Formula & Space group & Method & Volume [Å³ per atom] \\
\hline
monoclinic Al3Pd4La & C2/m, monoclinic & SevenNet-0 (machine-learned potential) & 18 \\
monoclinic GaAgV2 & P2_1/m, monoclinic & r2SCAN+D3(BJ) & 14 \\
cubic Cd3BeSe4 & P-43m, cubic & HSE06 & 25 \\
tetragonal Cu2Ag5 & I4/mmm, tetragonal & PET-MAD-S 1.6 (machine-learned potential) & 16 \\
rhombohedral PdMnS2 & R-3m, rhombohedral & MACE-MPA-0 (machine-learned potential) & 17 \\
rhombohedral Ga2YLaO6 & R32, rhombohedral & SCAN+rVV10 & 11 \\
Ba3SiCl2 & Immm & r2SCAN & 36 \\
trigonal ordered Cd0.75Hg0.25Te & P3m1, trigonal & r2SCAN & 35 \\